Calculated properties

r²SCAN run on cubic Rh [Fm-3m], freestanding 1.76 nm thick membrane with (111) surface orientation, made, slab of 8 atomic layers, ordered O adlayer (8 atoms/nm²) on the top surface (remark: magnetic here, unlike the bulk, perhaps spuriously) finished: optimized spacing between layers 1 and 2, counted from the top surface = 2.253 Å, optimized spacing between layers 2 and 3, counted from the top surface = 2.184 Å, optimized spacing between layers 3 and 4, counted from the top surface = 2.199 Å
r²SCAN run on cubic Cu [Fm-3m], freestanding 3.1 nm thick membrane with (111) surface orientation, made, slab of 15 atomic layers, ordered F adlayer (9 atoms/nm²) on the top surface finished: optimized spacing between layers 1 and 2, counted from the top surface = 2.042 Å, optimized spacing between layers 2 and 3, counted from the top surface = 2.072 Å, optimized spacing between layers 3 and 4, counted from the top surface = 2.068 Å